Simulation summary

At the PBEsol at r2SCAN's lattice level, Si-site Al paired with interstitial H in 4H-SiC (4H polytype, charge 0, Cs symmetry, local vibrational mode: the 3rd highest of 4, mostly of atoms other than the defect's H and Al, in a phonon gap) (remark: its lab check passed, but had no case like this) shows a harmonic vibrational frequency of 715 cm⁻¹. At the r2SCAN level, Al-site Y paired with interstitial H in alpha-Al2O3 in R-3c, rhombohedral (charge -1, C3 symmetry, local vibrational mode: the 2nd highest of 2, a bend or wag of H across its bonds to Al and Y, 2-fold degenerate) shows a harmonic vibrational frequency of 1215 cm⁻¹ and a harmonic vibrational frequency of the deuterated defect (H → D) of 908 cm⁻¹. At the PBEsol level, the band of the antisymmetric C-H stretch of CH3 bonded to N (the lower in wavenumber of 2 such; 2 modes per cell) at the reacting site after the step SiMe3(NMe2) → SiMe3* + NMe2* on bare Si(100), with buckled dimers (p(2×2)) (1.2 nm² cell) (remark: the product may have lower forms) shows an intensity-weighted mean harmonic frequency of 2920 cm⁻¹. At the rev-vdW-DF2 level, the band of the antisymmetric C-H stretch of CH3 bonded to N (the 2nd highest in wavenumber of 3 such; one mode per cell) at the reacting site after the step O-H* + O-Hf(C5H5)(NMe2)2* → (O)2Hf(C5H5)(NMe2)* + HNMe2 (earlier: HfCp(NMe2)3 binds at O-H and loses NMe2 as HNMe2) on OH-terminated amorphous SiO2 (4.1 OH nm⁻²) (1.5 nm² cell) (remark: such values missed their lab check in r2SCAN+rVV10; one small patch, and a learned potential made the glass; the product may have lower forms) shows a harmonic frequency of 2982 cm⁻¹. According to RPBE at r2SCAN's lattice, a vacancy of N next to interstitial H in beta-Si3N4 in P63/m (charge -2, Cs symmetry, local vibrational mode: the only one, mainly a stretch of Si-H) has a harmonic vibrational frequency of 1848 cm⁻¹. According to PBEsol, the band of the bend of CH bonded to three C (mixed with the motion of the slab's own bonds; 8 modes per cell) at the reacting site after the step C-H* + MoO2Cl2 → C-MoO2Cl* + HCl on diamond(111), with one H on each top C atom (0.9 nm² cell) (remark: the product may have lower forms) has an intensity-weighted mean harmonic frequency of 1236 cm⁻¹. According to PBEsol, the band of the bend of H bonded to two Si (the lower in wavenumber of 2 such; one mode per cell) at the reacting site after the step Cl* + H* → HCl(g) (with both atoms from the first of two neighbouring top atoms that aren't dimerised (SiH-Cl and SiH-H); each site atom also has an outer H) on otherwise H-covered Ge(001)-2×1, with its top layer of Si (2.6 nm² cell) (remark: the product may have lower forms) has a harmonic frequency of 511 cm⁻¹. According to RPBE at r2SCAN's lattice, a native N interstitial in wurtzite GaN in P6_3mc, hexagonal (charge +2, C1 but nearly Cs symmetry, local vibrational mode: the 3rd highest of 3, an asymmetric Ga-N-Ga stretch, in a phonon gap) (remark: its lab check passed, but had no case like this) has a harmonic vibrational frequency of 405 cm⁻¹. According to rev-vdW-DF2, the band of the bend of OH bonded to two Hf (the lower in wavenumber of 2 such; one mode per cell) at the reacting site before the step O-H* + SiMe2(NMe2)2 → O-SiMe2(NMe2)* + HNMe2 on hydroxylated monoclinic HfO2(-111), with 2.3 terminal OH and 2.3 bridging OH per nm² (1.3 nm² cell) (remark: such values missed their lab check in r2SCAN+rVV10) has a harmonic frequency of 947 cm⁻¹. According to PBEsol, the band of the antisymmetric C-H stretch of CH3 bonded to N (4 modes per cell) at the reacting site after the step SiMe3(NMe2) → SiMe3* + NMe2* on bare AlN(10-10) (0.9 nm² cell) (remark: the product may have lower forms) has an intensity-weighted mean harmonic frequency of 2894 cm⁻¹. At the r2SCAN level, O-site N in beta-Ga2O3 (charge +2, at a 3-fold site of O, C1 symmetry, local vibrational mode: the only one, mainly a stretch of O-N) (remark: its lab check passed, but had no case like this) shows a harmonic vibrational frequency of 1076 cm⁻¹, a localised-mode wavenumber in the harmonic approximation for ¹⁵N rather than ¹⁴N on the defect's N site of 1055 cm⁻¹ and a harmonic frequency ω with an O atom 1.37 Å away from the defect's N labeled as ¹⁸O instead of ¹⁶O of 1050 cm⁻¹. According to RPBE, Se-site N paired with interstitial H in 2H-WSe2 (2H polytype, at the measured lattice, charge 0, C3v symmetry, local vibrational mode: the highest of 5, mainly a stretch of N-H) has a harmonic vibrational frequency of 3425 cm⁻¹. At the ωB97X-D3(BJ) level, gaseous CoOI2⁺ (quintet, rearranged, cation of: diiodooxocobalt) shows a harmonic vibrational wavenumber (mode 1 of 6, in increasing order) of 108 cm⁻¹, a harmonic vibrational wavenumber (mode 2 of 6, in increasing order) of 113 cm⁻¹, a harmonic vibrational wavenumber (mode 3 of 6, in increasing order) of 161 cm⁻¹, a harmonic vibrational wavenumber (mode 4 of 6, in increasing order) of 242 cm⁻¹, a harmonic vibrational wavenumber (mode 5 of 6, in increasing order) of 537 cm⁻¹ and a harmonic vibrational wavenumber (mode 6 of 6, in increasing order) of 704 cm⁻¹. According to ωB97X-D3(BJ), gaseous NHCl2⁺ (doublet, cation of: dichloroamine) has a harmonic vibrational wavenumber (mode 1 of 6, in increasing order) of 341 cm⁻¹, a harmonic vibrational wavenumber (mode 2 of 6, in increasing order) of 431 cm⁻¹, a harmonic vibrational wavenumber (mode 3 of 6, in increasing order) of 811 cm⁻¹, a harmonic vibrational wavenumber (mode 4 of 6, in increasing order) of 946 cm⁻¹, a harmonic vibrational wavenumber (mode 5 of 6, in increasing order) of 1386 cm⁻¹ and a harmonic vibrational wavenumber (mode 6 of 6, in increasing order) of 3480 cm⁻¹. According to HSE06 at r2SCAN's lattice, Si on Hf's site next to interstitial H in HfZrO4 in Pc (polar orthorhombic phase, Hf and Zr in alternate (001) planes, charge -1, C1 symmetry, local vibrational mode: the highest of 6, mainly a stretch of Si-H) has a harmonic vibrational frequency of 2719 cm⁻¹. According to RPBE at r2SCAN's lattice, Y-site Al paired with interstitial H in bixbyite Y2O3 (charge +1, C1 symmetry, local vibrational mode: the highest of 6, mainly a stretch of O-H) (remark: the structure may be metastable in r2SCAN; rough, as the stretch pulls hard on its neighbours) has a harmonic vibrational frequency of 3149 cm⁻¹.